DFT results

formula, system, theory, remark, result
α-cristobalite SiO2(101) with 4.9 single silanols per nm², "reaction O-Al(OiPr)2* + H2O → O-Al(OH)(OiPr)* + iPrOH (co-reactant's ligand exchange; following O-H* + Al(OiPr)3 → O-Al(OiPr)2* + iPrOH; the grafted Al is bonded to one O and one OH of the surface), 1.63 nm² cell", r²SCAN+rVV10, "this method missed its lab check on barriers; the path ends above the lowest product, and the step's own rise may be far lower", "largest energy rise from any state to any later state along the reaction coordinate, including product desorption 2.27 eV"
TiN(001)/a-Ta₂O₅/TiN(001) stack with 5.2 extra O atoms per nm², Ta atom (bonded to 6 O at 1.87 to 2.18 Å; bonded to the added O; 3.2 Å into the amorphous Ta2O5 from the electrode's outer plane) at interstitial O (1.8 Å into the amorphous Ta2O5 from the electrode's outer plane) in a stack, LAK ΔSCF on r²SCAN geometries, "atoms' shifts narrowly missed their lab check; one small model of the interface; includes a wider rearrangement of the stack; a final state screened by an electron from the metal, up to 1 eV under the poorly screened one; the shift's zero is unsure by a few tenths of an eV", Ta 4f binding energy shift with respect to the average in defect-free amorphous Ta₂O₅ at 3–5.5 Å from the metal -0.19 eV